First-principles data

K2Cr2TiS6 (C2/m); r2SCAN + spin-orbit coupling; orbital moments (spins along [0.72 1 −0.77], Cr): -0.016 μB; orbital moments (spins along [0.76 0.24 1], Cr): -0.016 μB
FePdSi (P4/nmm); r2SCAN + spin-orbit coupling; orbital moments (spins along c, Fe): 0.046 μB; orbital moments (spins along a, Fe): 0.047 μB
NiMnS3 (R-3); r2SCAN + spin-orbit coupling; orbital moments (spins along c, Mn): 0.006 μB; orbital moments (spins along a, Mn): 0.004 μB
Ca2FeRhSn4 (Amm2); r2SCAN + spin-orbit coupling; orbital moments (spins along c, Fe): 0.083 μB
MnPdAuZn (I-4m2); r2SCAN + spin-orbit coupling; orbital moments (spins along c, Mn): 0.000 μB; orbital moments (spins along a, Mn): 0.006 μB
alpha-Fe2O3 (R-3c); r2SCAN + spin-orbit coupling; orbital moments (spins along c, Fe): 0.017 μB; orbital moments (spins along a, Fe): 0.017 μB
Sc2Co3Ir (R-3m); r2SCAN + spin-orbit coupling; orbital moments (spins along c, Sc): -0.026 μB; orbital moments (spins along c, Ir): 0.060 μB; orbital moments (spins along a, Sc): -0.023 μB; orbital moments (spins along a, Ir): 0.060 μB
CrAl (P4/nmm); r2SCAN + spin-orbit coupling; orbital moments (spins along c, Cr): -0.005 μB; orbital moments (spins along a, Cr): -0.003 μB
NbMnPt6 (P4/mmm); r2SCAN + spin-orbit coupling; orbital moments (spins along c, Mn): 0.026 μB; orbital moments (spins along [110], Nb): 0.009 μB; orbital moments (spins along [110], Mn): 0.025 μB
Sc2FeGa8 (P4/mmm); r2SCAN + spin-orbit coupling; orbital moments (spins along c, Fe): 0.049 μB
CaMnCuGe2 (I-4m2); r2SCAN + spin-orbit coupling; orbital moments (spins along c, Mn): 0.013 μB; orbital moments (spins along a, Mn): 0.012 μB
Fe6GeSi (P4/mmm); r2SCAN + spin-orbit coupling; orbital moments (spins along c, Si): -0.003 μB; orbital moments (spins along a, Si): -0.003 μB
Ni2PdPt (P4/mmm); r2SCAN + spin-orbit coupling; orbital moments (spins along c, Pd): 0.001 μB; orbital moments (spins along c, Pt): 0.135 μB; orbital moments (spins along a, Ni): 0.047 μB; orbital moments (spins along a, Pd): 0.024 μB; orbital moments (spins along a, Pt): 0.128 μB
MgCoRh2N (P4/mmm); r2SCAN + spin-orbit coupling; orbital moments (spins along c, Rh): 0.013 μB; orbital moments (spins along b, Co): 0.023 μB; orbital moments (spins along b, Rh): 0.004 μB; orbital moments (spins along b, N): 0.006 μB
FeTaO4 (C2/m); r2SCAN + spin-orbit coupling; orbital moments (spins along [1 0 −0.89], Fe): 0.014 μB; orbital moments (spins along [0.36 0.17 1], Fe): 0.011 μB
ZrCo (Pnma); r2SCAN + spin-orbit coupling; orbital moments (spins along a, Co): 0.036 μB; orbital moments (spins along c, Zr): -0.008 μB; orbital moments (spins along c, Co): 0.047 μB
MnSbO4 (Cmmm); r2SCAN + spin-orbit coupling; orbital moments (spins along [1 −0.01 0], Mn): -0.002 μB
SrZnMnSe3 (Cmcm); r2SCAN + spin-orbit coupling; orbital moments (spins along a, Mn): 0.011 μB; orbital moments (spins along b, Mn): 0.012 μB
Sc2MnPd9 (P4/mmm); r2SCAN + spin-orbit coupling; orbital moments (spins along c, Sc): 0.003 μB; orbital moments (spins along c, Mn): 0.013 μB; orbital moments (spins along a, Sc): 0.002 μB; orbital moments (spins along a, Mn): 0.013 μB
ScFe5Ga7 (Imm2); r2SCAN + spin-orbit coupling; orbital moments (spins along c, Sc): -0.007 μB; orbital moments (spins along a, Sc): -0.015 μB
Nb3Fe8Ir (P3m1); r2SCAN + spin-orbit coupling; orbital moments (spins along c, Ir): 0.134 μB; orbital moments (spins along a, Ir): 0.135 μB
FeNi6Pt (P-6m2); r2SCAN + spin-orbit coupling; orbital moments (spins along c, Fe): 0.052 μB; orbital moments (spins along c, Pt): 0.119 μB
SrMnO2Br (Cmcm); r2SCAN + spin-orbit coupling; orbital moments (spins along a, Mn): -0.001 μB
MnRuRhSn (F-43m); r2SCAN + spin-orbit coupling; orbital moments (spins along [1 −1 1], Mn): 0.023 μB; orbital moments (spins along [1 −1 1], Rh): 0.002 μB; orbital moments (spins along [110], Mn): 0.024 μB; orbital moments (spins along [110], Rh): 0.009 μB